Formula & System & Theory & Remark & Γ-point valence band edge referenced to the upper vacuum level [eV] & Fraction of the VBM state localized on layer 1 from the bottom [%] & Fraction of the VBM state localized on layer 2 from the bottom [%] & Conduction band edge position E$_c$ relative to the upper vacuum level, at 0.91 of the way from the zone center to M [eV] & Share of the CBM partial charge density in layer 1 from the bottom [%] & Share of the CBM partial charge density in layer 2 from the bottom [%] \\
\hline
bilayer of α-In2Se3-type Al2Te3 (fourfold side down) on α-In2Se3-type Al2Te3 (fourfold side up) in AcBbA BaAcB stacking & registry given bottom first, anions in caps & rev-vdW-DF2 with spin-orbit coupling & not checked against measurements & -5.642 & 50 & 50 & -4.935 & 50 & 50 \\